Computed values

## Na2CaPbBr6 [R3]
r2SCAN+SOC results
spin splitting ΔEVB: 68 meV
spin-splitting energy ΔE (CB): 46 meV
spin-splitting parameter α of the conduction band: 0.20 eV Å

## BiPbS₂Br [P2₁/m]
r2SCAN+SOC results
spin splitting ΔEVB: 0.00 meV
valence-band spin-splitting strength αv: 0.00 eV Å
spin-splitting energy ΔE (CB): 0.00 meV
spin-splitting parameter α of the conduction band: 0.00 eV Å

## Cd₂TeO₅ [C2/c]
r2SCAN+SOC results
spin splitting ΔEVB: 0.00 meV
valence-band spin-splitting strength αv: 0.00 eV Å
spin-splitting energy ΔE (CB): 0.00 meV
spin-splitting parameter α of the conduction band: 0.00 eV Å

## PbIn2ThTe4 [P2/m]
r2SCAN+SOC results
spin splitting ΔEVB: 0.00 meV
valence-band spin-splitting strength αv: 0.00 eV Å
spin-splitting energy ΔE (CB): 0.00 meV
spin-splitting parameter α of the conduction band: 0.00 eV Å

## Mg₂Rb₃Br₇ [Cmmm]
r2SCAN+SOC results
spin splitting ΔEVB: 0.00 meV
valence-band spin-splitting strength αv: 0.00 eV Å
spin-splitting energy ΔE (CB): 0.00 meV
spin-splitting parameter α of the conduction band: 0.00 eV Å

## Lu₂Ba₂O₅ [Ima2]
r2SCAN+SOC results
spin splitting ΔEVB: 2 meV
valence-band spin-splitting strength αv: 0.08 eV Å
spin-splitting energy ΔE (CB): 0.00 meV

## C10H18OS4 [P21]
r2SCAN+SOC results
spin splitting ΔEVB: 0.00 meV
spin-splitting energy ΔE (CB): 0.00 meV

## Hf₂ON₂ [C2]
r2SCAN+SOC results
spin splitting ΔEVB: 38 meV
spin-splitting energy ΔE (CB): 34 meV

## Sr3OSe2 [C2/c]
r2SCAN+SOC results
spin splitting ΔEVB: 0.00 meV
valence-band spin-splitting strength αv: 0.00 eV Å
spin-splitting energy ΔE (CB): 0.00 meV
spin-splitting parameter α of the conduction band: 0.00 eV Å

## CsGeNbS5 [P-1]
r2SCAN+SOC results
spin splitting ΔEVB: 0.00 meV
valence-band spin-splitting strength αv: 0.00 eV Å
spin-splitting energy ΔE (CB): 0.00 meV
spin-splitting parameter α of the conduction band: 0.00 eV Å

## MoAlInO₆ [P4₂nm]
r2SCAN+SOC results
spin splitting ΔEVB: 0.00 meV
spin-splitting energy ΔE (CB): 0.00 meV

## SeS [P1]
r2SCAN+SOC results
spin splitting ΔEVB: 15 meV
valence-band spin-splitting strength αv: 0.27 eV Å
spin-splitting energy ΔE (CB): 9 meV
spin-splitting parameter α of the conduction band: 0.17 eV Å

## InAuS₂ [P2₁]
r2SCAN+SOC results
spin splitting ΔEVB: 4 meV
spin-splitting energy ΔE (CB): 0.00 meV

## Ca₂SCl₂ [R3̄m]
r2SCAN+SOC results
spin splitting ΔEVB: 0.00 meV
valence-band spin-splitting strength αv: 0.00 eV Å
spin-splitting energy ΔE (CB): 0.00 meV
spin-splitting parameter α of the conduction band: 0.00 eV Å

## BaZr(PO4)2 [P-3m1]
r2SCAN+SOC results
spin splitting ΔEVB: 0.00 meV
valence-band spin-splitting strength αv: 0.00 eV Å
spin-splitting energy ΔE (CB): 0.00 meV
spin-splitting parameter α of the conduction band: 0.00 eV Å

## AgPSe₄ [P1̄]
r2SCAN+SOC results
spin splitting ΔEVB: 0.00 meV
valence-band spin-splitting strength αv: 0.00 eV Å
spin-splitting energy ΔE (CB): 0.00 meV
spin-splitting parameter α of the conduction band: 0.00 eV Å

## AlOF [Pnma]
r2SCAN+SOC results
spin splitting ΔEVB: 0.00 meV
valence-band spin-splitting strength αv: 0.00 eV Å
spin-splitting energy ΔE (CB): 0.00 meV
spin-splitting parameter α of the conduction band: 0.00 eV Å

## KB₅O₇(OH)₂·H₂O [P2₁/c]
r2SCAN+SOC results
spin splitting ΔEVB: 0.00 meV
valence-band spin-splitting strength αv: 0.00 eV Å
spin-splitting energy ΔE (CB): 0.00 meV
spin-splitting parameter α of the conduction band: 0.00 eV Å

## AgCeF₅ [C2/c]
r2SCAN+SOC results
spin splitting ΔEVB: 0.00 meV
valence-band spin-splitting strength αv: 0.00 eV Å
spin-splitting energy ΔE (CB): 0.00 meV
spin-splitting parameter α of the conduction band: 0.00 eV Å

## Ta₂Ba₃Se₉ [P2₁/c]
r2SCAN+SOC results
spin splitting ΔEVB: 0.00 meV
valence-band spin-splitting strength αv: 0.00 eV Å
spin-splitting energy ΔE (CB): 0.00 meV
spin-splitting parameter α of the conduction band: 0.00 eV Å

## C24H38N6O4P2PdS4 [P-1]
r2SCAN+SOC results
spin splitting ΔEVB: 0.00 meV
valence-band spin-splitting strength αv: 0.00 eV Å
spin-splitting energy ΔE (CB): 0.00 meV
spin-splitting parameter α of the conduction band: 0.00 eV Å

## CaMg5Cl12 [C2/m]
r2SCAN+SOC results
spin splitting ΔEVB: 0.00 meV
valence-band spin-splitting strength αv: 0.00 eV Å
spin-splitting energy ΔE (CB): 0.00 meV
spin-splitting parameter α of the conduction band: 0.00 eV Å

## ZrAl₂Sr₃O₈ [P3̄m1]
r2SCAN+SOC results
spin splitting ΔEVB: 0.00 meV
valence-band spin-splitting strength αv: 0.00 eV Å
spin-splitting energy ΔE (CB): 0.00 meV
spin-splitting parameter α of the conduction band: 0.00 eV Å

## Tl₂CsSF [P2₁/m]
r2SCAN+SOC results
spin splitting ΔEVB: 0.00 meV
valence-band spin-splitting strength αv: 0.00 eV Å
spin-splitting energy ΔE (CB): 0.00 meV
spin-splitting parameter α of the conduction band: 0.00 eV Å